Calculated properties

Q: What does r2SCAN+U give for Cu8Fe4Sc4Ti2O21 [P1]?
A: The E_form is -2.11 eV per atom.

Task: estimate the r2SCAN result for Mn5FeIr2 [P4/mmm].
Answer: E_form -0.31 eV per atom

Task: estimate the r2SCAN+rVV10 result for HfZnP [Pm].
Answer: E_form -0.92 eV per atom

Q: What does r2SCAN give for La2Sc3Ni5 [Pmm2]?
A: The E_form is -0.37 eV per atom.

Task: estimate the r2SCAN result for Ru3B4 [Immm].
Answer: E_form -0.11 eV per atom

Task: estimate the SCAN result for Cr3TiTe6 [P-31m].
Answer: E_form -0.47 eV per atom

Q: What does r2SCAN give for Ca2RhSi [P21/c]?
A: The E_form is -0.65 eV per atom.

Q: What does r2SCAN+rVV10 give for CuPd2F6 [P21/c]?
A: The E_form is -1.55 eV per atom.

Q: What does r2SCAN give for Y4CoSi2 [C2]?
A: The E_form is -0.45 eV per atom.

Task: estimate the r2SCAN result for MgSnP2 [Pca21].
Answer: E_form -0.41 eV per atom

Q: What does r2SCAN+rVV10 give for Ru3S5F2 [P21/c]?
A: The E_form is -0.98 eV per atom.

Task: estimate the r2SCAN+rVV10 result for WSb2Se5 [P3].
Answer: E_form -0.36 eV per atom

Task: estimate the r2SCAN+rVV10 result for K2Si2O5·10H2O [C2].
Answer: E_form -1.46 eV per atom

Task: estimate the r2SCAN result for K3SrF5 [P21/m].
Answer: E_form -3.32 eV per atom

Task: estimate the r2SCAN+rVV10 result for Na2MgF4 [I4/mmm].
Answer: E_form -3.32 eV per atom

Task: estimate the r2SCAN result for Ca3IrO5 [P-1].
Answer: E_form -2.43 eV per atom